Computed values

Within r2SCAN+rVV10, Ta3CoTe (Pmmn) is found to have a magnetic moment per atom of 0.00 μB per atom. Within r2SCAN meta-GGA, hexagonal Mn3Si (trimanganese silicide) (P63/mmc) is found to have a magnetic moment per atom of 0.59 μB per atom. cubic spinel lithium manganese(III,IV) oxide was studied in DFT (PBE), where its magnetic moment per atom equals 0.71 μB per atom. Within r2SCANh, monoclinic TaLaN3 (P21/c) is found to have a magnetic moment per atom of 0.00 μB per atom. Within DFT (PBE), cubic WCr2N4 (Fd-3m) is found to have a magnetic moment per atom of 0.00 μB per atom. ramsdellite manganese(IV) oxide (Pnma) was studied in r2SCAN+U+rVV10, where its magnetic moment per atom equals 0.00 μB per atom. orthorhombic NiCsF4 (Pmma) was studied in r2SCAN+U, where its magnetic moment per atom equals 0.00 μB per atom. hexagonal TlCl (thallous chloride) (P63/mmc) was studied in r2SCAN+rVV10, where its magnetic moment per atom equals 0.00 μB per atom. Within DFT (PBE), trigonal BiTe (bismuth monotelluride) (P-3m1) is found to have a magnetic moment per atom of 0.00 μB per atom. trigonal CdYLiAs2 (P3m1) was studied in HSE06 hybrid DFT, where its magnetic moment per atom equals 0.00 μB per atom. quadruple perovskite Fe4Cu3TmO12 was studied in r2SCAN+U (remark: 4f moments left out), where its magnetic moment per atom equals 0.00 μB per atom. Within vdW-DF3-opt2, rhombohedral yttrium oxide chloride is found to have a magnetic moment per atom of 0.00 μB per atom. Within r2SCAN meta-GGA, chalcopyrite AISe (I-42d) is found to have a magnetic moment per atom of 0.00 μB per atom. orthorhombic CaSr2F6 (Immm) was studied in r2SCAN meta-GGA, where its magnetic moment per atom equals 0.00 μB per atom. tetragonal MoRuBr6 (P42/m) was studied in r2SCAN+rVV10 (remark: the magnetic order is undecided), where its magnetic moment per atom equals 0.25 μB per atom. Within r2SCAN+U, V5O6 (C2/m) is found to have a magnetic moment per atom of 0.00 μB per atom. Within r2SCAN meta-GGA, tetragonal CuNiBaGe2 (I-4m2) is found to have a magnetic moment per atom of 0.00 μB per atom. Within r2SCAN+U+rVV10, rhombohedral CoCa4O5 (R3m) (remark: the magnetic order is undecided) is found to have a magnetic moment per atom of 0.00 μB per atom. Within HSE06 hybrid DFT, BaSnWN4 (I-4) is found to have a magnetic moment per atom of 0.00 μB per atom. ScCuSn (P63mc) was studied in DFT (PBE), where its magnetic moment per atom equals 0.00 μB per atom. Rb2MgSiSe4 (I-42m) was studied in r2SCAN+rVV10, where its magnetic moment per atom equals 0.00 μB per atom. Within r2SCAN meta-GGA, tetragonal ZnCuRbS2 (I-4m2) is found to have a magnetic moment per atom of 0.00 μB per atom. pyrite-type magnesium ditelluride (Pa-3) was studied in rev-vdW-DF2, where its magnetic moment per atom equals 0.00 μB per atom. Within r2SCAN meta-GGA, cubic Rh3MnC (Pm-3m) is found to have a magnetic moment per atom of 1.12 μB per atom. Within r2SCAN+U, monoclinic Mn3Na4Si2O9 (Cm) is found to have a magnetic moment per atom of 0.00 μB per atom. Within r2SCAN meta-GGA, triclinic V2Fe3Tl3O11 (P1) is found to have a magnetic moment per atom of 0.26 μB per atom. Hf2N2Te (Fmm2) was studied in r2SCAN meta-GGA, where its magnetic moment per atom equals 0.00 μB per atom. Sc2Cu8Be9 (R-3m) was studied in r2SCAN meta-GGA, where its magnetic moment per atom equals 0.00 μB per atom. cubic Co4Fe3S (Im-3m) was studied in DFT (PBE), where its magnetic moment per atom equals 1.88 μB per atom. CdS (Pm-3n) was studied in DFT (PBE), where its magnetic moment per atom equals 0.00 μB per atom. Ra3BaO4 (P63/mmc) was studied in r2SCAN meta-GGA, where its magnetic moment per atom equals 0.00 μB per atom. MoGeSb (Pmmn) was studied in r2SCAN meta-GGA, where its magnetic moment per atom equals 0.00 μB per atom.